First-principles data

| formula | symmetry | theory | volume per atom [Å³ per atom] |
|---|---|---|---|
| ZrPt2Ge3 | Pm | HSE06 | 19.0 |
| Co2 Fe6 Ni1 Si3 | Imm2, no. 44 | PBEsol | 10.7 |